- Ra2P2S6 in P21/c, (10-1) surface: DFT (r2SCAN) surface energy 0.24 J m-2
- PtNi₃N (100) in Pm3̄m, treated as non-magnetic: DFT (PBEsol) surface energy 1.85 J m-2
- Ta₂CaO₆ (311) in Pbcn: DFT (r2SCAN) surface energy 1.08 J m-2
- Al₃MoSc₂ (011̄2) in R3̄m: DFT (r2SCAN) surface energy 1.86 J m-2
- CuLu₃GeS₇ (101̄2) in P6₃: DFT (r2SCAN) surface energy 0.75 J m-2
- RuCaO₄ (101) in Pbcn: r2SCAN+rVV10 surface energy 0.67 J m-2
- Cu6As in P63/m, (10-10) surface: DFT (r2SCAN) surface energy 1.03 J m-2
- Ni8PdPt3Ir4O32 in P2, (100) surface: DFT (r2SCAN) surface energy 1.35 J m-2